First-principles data

chalcopyrite MgGeAs2, keeping the CdGeAs2 lattice | PBE0@PBE | theoretical E_g (direct): 1.881 eV
CsO3Br (space group R3m) | r²SCAN | theoretical E_g (direct): 4.481 eV
ordered Hf0.25Ti0.75O2 (space group P-4m2) | GW (G0W0 from PBE) | theoretical E_g (direct): 3.775 eV
CsRbHfI6 (space group F-43m) | HSE06 | theoretical E_g (direct): 2.984 eV